{"compound": "tetragonal ordered Hf₀.₅Zr₀.₅O₂", "space_group": "I-4m2", "system": "external pressure of 5 GPa", "method": "DD-r²SCANH", "calculated band-gap energy [eV]": 6.73}